DFT results

Crystal & Symmetry & Functional & States at the Fermi level [per eV per atom] \\
\hline
Pt$_{6}$La$_{5}$Ca & Immm & r2SCAN & 0.53 \\